Crystal	Symmetry	Method	Mean nearest-neighbour (NN) distance of aluminum for a coordination number of 8 [Å]	Mean nearest-neighbour (NN) distance of tin for a coordination number of 8 [Å]
Fe12Ir2AlSn	P2/m, no. 10	DFT (r2SCAN)	2.549	2.617